First-principles data

crystal & system & functional & remark & spin density integrated over the atom's Voronoi cell [electrons] \\
\hline
baddeleyite-type hafnium oxide & (La_Hf–Sc_Hf) defect complex, charge -1, spin 1/2, about C1 symmetry, nucleus: Hf with 7 O at 2.02 to 2.30 Å, 3.82 Å from the atom with the most spin & r2SCAN on HSE06 geometries & this charge is never the stable one & 0.003 \\